Simulation summary

With transition-state theory on r2SCAN+rVV10, we obtain for one He atom in borosilicate glass with four B to 15 Si (modelled as Si30B8O72) (at one cell's bottleneck, in a ring of 8 Si, 3 B and 11 O atoms, centred 1.99 Å from the nearest atom of the undisturbed glass, closest contact He to O 2.34 Å) (remark: not checked against measurements; the glass is a bond-switching model; uncertain by an order of magnitude or more; a real film may be far more permeable) a decadic logarithm of the gas permeability coefficient in mol·m⁻¹·s⁻¹·Pa⁻¹ for that cell at infinite dilution and 25 °C of -16.7, a decadic logarithm of the gas permeability coefficient in mol·m⁻¹·s⁻¹·Pa⁻¹ for that cell at infinite dilution and 200 °C of -15.3, a decadic logarithm of the gas permeability coefficient in mol·m⁻¹·s⁻¹·Pa⁻¹ for that cell at infinite dilution and 400 °C of -14.6 and a decadic logarithm of the gas permeability coefficient in mol·m⁻¹·s⁻¹·Pa⁻¹ for that cell at infinite dilution and 900 °C of -13.8.
With r2SCAN meta-GGA, we obtain for Zn at the Cu/β-Si3N4 coincidence phase boundary, (111) plane of Cu against (0001) plane of β-Si3N4 (interfacial solute density of one atom per 0.50 nm², 9:1 surface cells in coincidence at 0°, Si3N4 side strained by -0.3% and -0.3%) (remark: not checked against measurements; an idealized interface, with no sites tried inside the Si3N4; the fracture surfaces are metastable; the conductor would break within itself first; holds only for this coverage, as the guest rebuilds the face; includes a transfer of charge that parted faces wouldn't have) a free-surface segregation energy, solute on the Si3N4 fracture surface, referenced to a substitutional site in bulk copper (negative if bound) of -0.85 eV.
Calculations on the band of the symmetric Si-C stretch of CH3 bonded to Si (one mode per cell) at the reacting site before the step O-SiMe3* + ZnEt2 → O-ZnEt* + SiMe3Et (earlier: SiMe3(NMe2) binds at O-H and loses NMe2 as HNMe2) on hydroxylated (0001) surface of α-Al2O3 at a bridging OH coverage of 15.3 nm⁻² (simulation cell of 1.4 nm²) with rev-vdW-DF2 (remark: such values missed their lab check in r2SCAN+rVV10) yield a harmonic vibrational wavenumber ν̃ of 616 cm^-1.
With harmonic transition-state theory on rev-vdW-DF2, we obtain for the reaction Rh(C2H4)2(acac)* → Rh(C2H4)2* + acac* on Rh(211) precovered with 4.5 Si per nm² (1.78 nm² cell, acac: acetylacetonate) (remark: this method missed its lab check on clean surfaces' barriers; may be too fast, as any rise to the separated fragments isn't counted) a log10 of the forward rate constant in s⁻¹ at 200 °C of 9.1, a log10 of the forward rate constant in s⁻¹ at 300 °C of 10.0, a log10 of the forward rate constant in s⁻¹ at 400 °C of 10.6 and a log10 γ at 300 °C, γ = reaction probability per gas-surface collision of 0.0.
Calculations on the Lu_{Hf}–F_{O} pair in monoclinic hafnium oxide (O site type: 3 × Hf at mean 2.08 Å, spin polarization 1 μB at q = +1 and 0 μB at q = 0) with DD-r2SCAN (remark: such values missed their lab check) yield a vertical emission energy for radiative electron capture at charge state +1 of 4.47 eV.
Calculations on the Rh_{Ti} defect in rutile (titanium dioxide) with HSE06 hybrid DFT yield an E_ZPL (electron capture, initial charge 0) of 2.21 eV, a relaxation energy E_rel (electron capture, initial charge 0) of 0.72 eV, a mean phonon energy E_ph for capture of an electron by the 0 charge state of 84 meV, a lower-bound estimate of the Huang–Rhys parameter S for electron trapping in charge state 0 of 8.5, a configuration-coordinate crossing-point barrier for electron capture by the 0 charge state of 0.78 eV and a luminescence peak if a centre of charge 0 captures an electron radiatively of 1.49 eV.
With r2SCAN meta-GGA, we obtain for an In atom (neighbours O at 2.09, 2.11, 2.11, 2.14 and 2.21 Å; nearest metal Ga at 3.12 Å; 4.6 Å from the defect) at an O vacancy holding one H (charge 0; as H on metal; the missing O was bonded to 2 In and 1 Ga; nearest metals Ga at 1.9 Å, In at 2.3 Å, Zn at 2.7 Å, In at 2.7 Å and In at 3.6 Å) in amorphous InGaZnO4 (cooled at 270 K/ps) (remark: a learned potential made the glass; it may ionize in a larger cell; this form is never the stable one in HSE06) a spin-up minus spin-down s-electron count in the atomic PAW sphere of 0.004 electrons, a p-projected spin density integrated over the atomic PAW sphere of 0.001 electrons and a spin-up minus spin-down d occupation in the atom's PAW sphere of 0.000 electrons.
With rev-vdW-DF2, we obtain for IrCl3(ads) → IrCl2(ads) + Cl(ads) on Si-terminated IrSi(011), axes b < a < c, at an Si precoverage of 7.6 nm⁻² (A = 1.57 nm²) (remark: this method missed its lab check on clean surfaces' barriers; an adsorbed state may be short-lived; it may split as it lands; no saddle, as the path falls straight to the products) an activation energy along the proposed path, from the adsorbed reactant of 0.06 eV.
With r2SCAN-D4//ωB97X-D3(BJ), we obtain for the gas-phase oxidative addition IrCl3 + CH3OH → IrH(CH3O)Cl3 (remark: the same calculation in ωB97M-V missed its lab check on activation energies; strong spin-orbit coupling is left out) a transition-state enthalpy relative to the separated reactants at 298 K for the triplet pathway of 7.4 kJ mol⁻¹.
Calculations on an O atom (bonded to 3 Ga and 1 Zn; to 3 Ga without the defect; 2.77 Å from the defect) at an O vacancy with one H 2.9 Å away (charge -1; as H on metal; the missing O was bonded to 3 Ga; the metals nearest to the vacant site are Ga at 1.5 Å, Ga at 1.6 Å, Ga at 2.1 Å, Ga at 3.1 Å and Ga at 3.5 Å) in Ga-Zn-O in the amorphous phase (Ga:Zn at. ratio 5:1) with r2SCAN meta-GGA (remark: not checked against measurements; a learned potential made the glass; metals trap two of the electrons; without the cell's charged background, about 0.2 eV higher per unit of positive charge; with the core hole its sign may differ) yield an O 1s binding energy shift without final-state effects, relative to the O average in the defect-free film of 0.39 eV and an initial-state O 1s core-level shift (CLS) from the same atom's binding energy in the pristine structure of 0.11 eV.
Calculations on a Ga atom (bonded to 5 O; 3.57 Å from the defect) at an O vacancy with one H 2.8 Å away (charge -1; as H on metal; the missing O was bonded to 3 Ga; the metals nearest to the vacant site are Ga at 1.5 Å, Ga at 1.7 Å, Ga at 2.2 Å, Ga at 3.2 Å and Ga at 3.3 Å) in In-Ga-O in the amorphous phase (In:Ga at. ratio 1:5) with r2SCAN meta-GGA (remark: not checked against measurements; a learned potential made the glass; metals trap two of the electrons, and in HSE06 such forms are almost never as stable as charge +1; without the cell's charged background, about 0.2 eV higher per unit of positive charge; with the core hole its sign may differ) yield a Ga 1s binding energy shift without final-state effects, relative to the Ga average in the defect-free film of -0.02 eV and an initial-state Ga 1s core-level shift (CLS) from the same atom's binding energy in the pristine structure of -0.02 eV.
Calculations on the In_{Pt} defect in platinum dialuminide (PtAl2) (Fm-3m) (chemical potentials bounded by the elemental phases or spontaneous vacancy formation, competing compounds not considered) with optB86b-vdW on r2SCAN geometries (remark: not checked against measurements) yield a dissolution energy of In from bulk In (Pt-rich) of 3.13 eV and a dissolution energy of In from bulk In (Al-rich) of 0.48 eV.
Calculations on the reaction Si-OH + H2S → Si-SH + H2O of one molecule with one Si-OH bond in non-crystalline SiO2 with 1 mol of OH per 6 mol of Si (simulation cell Si36O75H6) (for a single site chosen for its low-energy transition state, bond length 1.61 Å, the Si under attack bound to 4 O and the departing O to 1 H and 1 Si at 119° to that bond) with r2SCAN+rVV10 (remark: the glass is a bond-switching model; the highest of 2 saddles) yield a ΔE_ZPE at the TS (vs. free gas + empty glass) of 0.03 eV.
Calculations on the N_{O}–La_{Hf} pair in HZO (HfZrO4) (Pc) (polar orthorhombic phase, Hf and Zr in alternate (001) planes, charge +1, spin 1/2, on the O site with 2 Hf and 2 Zr at a mean 2.19 Å, about C1 symmetry, nucleus: Hf with 6 O at 1.97 to 2.27 Å and 1 N at 2.15 Å, 2.15 Å from the atom with the most spin) with r2SCAN on HSE06 geometries (remark: this charge is never the stable one; the isotropic part lacks core polarization) yield a ¹⁷⁷Hf isotropic hyperfine parameter a_iso of -11.6 MHz and an axial part (A∥ − A_iso)/2 of the ¹⁷⁷Hf hyperfine tensor of -0.27 MHz.
With PBEsol ΔSCF on r2SCAN+rVV10 geometries, we obtain for an F atom (bonded to C; one of 2 alike) of intact adsorbed CF3 on bare C54-TiSi2(001) (coverage 0.64 per nm²) (remark: its lab check passed, but had no case like this; the thin slab distorts; the surface is metastable, as it has a lower form) a BE(F 1s) relative to the Fermi edge with single-line experimental calibration of 687.97 eV.
With PBEsol ΔSCF on r2SCAN+rVV10 geometries, we obtain for a C atom (in C5H7O2; bonded to 3 H and C; one of 2 alike) of reacted acetylacetone (enol) (split into C5H7O2 (on La) and H (on O)) on hydroxylated hexagonal La2O3(0001) (10.0 OH/nm²) (adsorbed at an areal density of 0.83/nm²) (remark: not checked against measurements; one of several forms of this termination; the surface is metastable, as it has a lower form; other products may be lower; a little less sure, as it converged slowly) a C 1s core-level shift relative to C bonded to 3 H and C in gas-phase Hacac, averaged over 2 such atoms of -1.98 eV.
Calculations on wz-MgO with 1 Zn in place of Mg in 16 formula units (stress-free, space group Amm2) with HSE06 on r2SCAN+rVV10 geometries (remark: not checked against measurements; the wurtzite cell's phonons weren't tested) yield a calculated energy gap of 4.90 eV.
Calculations on the V_{S}–Cl_{S} pair in zinc-blende ZnS (ground-state configuration in each charge state) with r2SCAN meta-GGA (remark: the pair may not be bound; not checked against measurements) yield a lowest of the three principal elastic dipole components, charge +3, Fermi level pinned to the VBM (positive = lattice dilation) of 15.8 eV, an intermediate principal value of the elastic dipole tensor (positive = expansive) for charge state +3, Fermi level at the VBM of 16.7 eV and an elastic dipole tensor, max. principal value (q = +3, E_F at VBM, > 0 for expansion) of 16.8 eV.
With r2SCAN meta-GGA, we obtain for an extra Si atom in amorphous Ru50Ti50 (relaxed from the largest voids, mean over sites) (remark: not checked against measurements; a learned potential made the glass; the glass settled further at some sites) an incorporation energy with respect to bulk Si of -1.08 eV.
Calculations on an ordered monolayer of the thiol C11H24OS (R-SH → RS* + ½ H2, R = 11-hydroxyundecyl) on pristine (111) facet of Ni (3.85 × 10¹⁴ molecules/cm², 1 per cell) with BEEF-vdW on rev-vdW-DF2 geometries (remark: not checked against measurements; uncertain by about 0.2 μB) yield a change in the ferromagnetic slab's spin magnetic moment on monolayer formation of -0.2 μB per molecule.
With DFT (PBEsol), we obtain for a (111) superlattice of perovskite BaTiO3 and BaZrO3 (2 and 2 cation planes in turn, stress-free, space group P1, pseudocubic axes a ≤ b ≤ c, single domain at 0 K and fixed strain) (remark: the same calculation in r2SCAN+rVV10 missed its lab check; a very soft mode makes the permittivity uncertain normal to the layers; functionals disagree on whether it's polar; the cell is polar, so this may be a frozen ferroelectric's response) a Tr(ε_static)/3 of 337, an ε_⊥(ω = 0) normal to the layers of 164, an ε_a(0) of 710, a static permittivity ε_b of 179 and a static permittivity ε_c of 126.
Calculations on interstitial O near the interface of orthorhombic HfO2(100) on amorphous SiO2 (4.8 Å into the amorphous SiO2 from interface 1, bonded to 2 Si at charge 0, bonded to 2 Si at charge -2) with TASK (remark: one site in one model; the defect moves or rebonds away from this site; its depth differs with its charge; the same calculation in HSE06 missed its lab check) yield a Hubbard U of the defect level, U_eff, with q = -1 as the middle charge state of -0.44 eV.
With HISS, we obtain for a Si dangling bond (backed by two Si and one Ge) with N in place of the Si near the interface of SiO2 on Si0.75Ge0.25(110) strained to Si (at a depth of 0.9 Å in the Si0.75Ge0.25 from interface 2) (remark: one site in one model; not checked against measurements) a passivation reaction energy (negative if exothermic) exchanging atoms with N2 molecules and Si (Fermi level at mid-gap of Si0.75Ge0.25) of -1.49 eV.
With r2SCAN+rVV10, we obtain for Fe_5 on 2D hexagonal BN (monolayer) (most stable of the structures adsorbed flat) a smallest Fe-Fe separation within the cluster of 2.28 Å, a shortest bond length to surface N of 2.09 Å, a net Bader charge of the cluster of 0.74 e, a Hirshfeld net spin population N↑ − N↓ of the cluster of 16.3 Bohr magnetons and an adhesion energy of the cluster to the support, without cluster relaxation energy (positive = attractive) of 1.43 eV.
Calculations on the gas-phase reaction Sc(SiH3)3 → Sc(SiH3)2 + SiH3 with a collision-limit estimate on r2SCAN-D4//PBE0-D3(BJ) (remark: not checked against measurements) yield an upper-bound log10 k(p→∞) at 200 °C, with k in s⁻¹ of -4.6, an upper-bound log10 k(p→∞) at 300 °C, with k in s⁻¹ of -0.7 and an upper-bound log10 k(p→∞) at 400 °C, with k in s⁻¹ of 2.1.
Calculations on a free-standing 0.44 nm thick (100) film of OsSi (Pm-3m) (3 atomic layers, both faces Si-terminated) with PBEsol on rescaled r2SCAN geometries yield a g(E_F), electronic density of states per atom at the Fermi level of 0.403 states/(eV atom).
Calculations on a Ga atom (bonded to 5 O; 3.60 Å from the defect) at an O vacancy (charge 0; the missing O was bonded to 3 Ga; nearest metals Ga at 1.6 Å, Ga at 1.7 Å, Ga at 1.8 Å, Ga at 3.2 Å and Ga at 3.4 Å) in Ga2O3 (amorphous) with r2SCAN meta-GGA (remark: not checked against measurements; a learned potential made the glass; with the core hole its sign may differ) yield a Ga 1s binding energy shift without final-state effects, relative to the Ga average in the defect-free film of -0.22 eV and an initial-state Ga 1s core-level shift (CLS) from the same atom's binding energy in the pristine structure of -0.02 eV.
Calculations on a shorted capacitor of wurtzite Al0.67Sc0.33N (0001) between Mo(110) electrodes (8 cation planes thick, ordered alloy with zigzag chains of the rarer cation, at +2% biaxial strain, bcc Mo strained to fit the film, abrupt single-domain model) with r2SCAN+rVV10 (remark: not checked against measurements; the electrode is strained by up to 5.7%) yield a zero-field P_z of the mid-film structure (layered hexagonal reference) of 94.0 μC/cm2, an electric displacement field at the center of the film of 94.8 μC/cm2 and an out-of-plane strain at the film centre with respect to bulk constrained to the same in-plane lattice of 0.4 %.
Calculations on a surface Ta atom (bonded to H and 10 Ta; level with the adsorbate-free surface's top heavy atom; one of 2 alike) beside reacted SiHCl3 (split into ClSi (on Ta), H (on Ta) and 2 × Cl (on Ta)) on pristine tantalum (110) substrate (adsorbed at an areal density of 0.81/nm²) with r2SCAN on r2SCAN+rVV10 geometries (remark: other products may be lower) yield a Bader charge on Ta in the ground state of 0.09 e, a net Bader charge of the core-ionized tantalum atom, core-hole charge included of -0.60 e and a full span of initial-state Ta 4f7/2 XPS shifts within the set of like atoms (highest − lowest) of 0.17 eV.
Calculations on the reaction Al(C2H5)3* → Al(C2H5)2* + C2H5* on Al/Sc-terminated Al3Sc(111) precovered with 2.5 (MeCp) per nm² (A = 2.03 nm²) with harmonic transition-state theory on rev-vdW-DF2 (remark: this method missed its lab check on clean surfaces' barriers; the surface itself rearranges; the layer rearranges into a higher form than its reference, and a lower one may exist; may include a further rebuilding of the surface; may be too fast, as any rise to the separated fragments isn't counted) yield a log10 of the forward rate constant in s⁻¹ at 200 °C of -0.9, a log10 of the forward rate constant in s⁻¹ at 300 °C of 1.1 and a log10 of the forward rate constant in s⁻¹ at 400 °C of 2.5.
Calculations on Cr migration by the interstitial mechanism in Ta2C (P-3m1) with r2SCAN meta-GGA yield a Bader charge on Cr at the saddle point of -0.27 e, a Cr magnetic moment at the saddle point of 0 Bohr magnetons, a transition-state relaxation volume of 17.3 Å³, a shortest Cr-C interatomic distance at the saddle point of 2.04 Å and a shortest Cr-Ta interatomic distance at the saddle point of 2.06 Å.
Calculations on a Si dangling bond (backed by two Si and one Ge, a model of the Pb1 centre) near the interface of SiO2 on pseudomorphic Si0.5Ge0.5(001) with the in-plane lattice constant of Si (1.0 Å into the Si0.5Ge0.5 from interface 1, total charge 0, reaction: Si• + NH3 → Si-NH2 + H) with RPBE + transition-state theory with a kT/h prefactor (remark: one path at one site in one model; the bonds that change differ from those named; the released atom ends up bonded, not free; not checked against measurements) yield a log10 k_f (k_f in s⁻¹, ZPE-corrected) at 125 °C of -4.8 and a log10 k_f (k_f in s⁻¹, ZPE-corrected) at 400 °C of 2.7.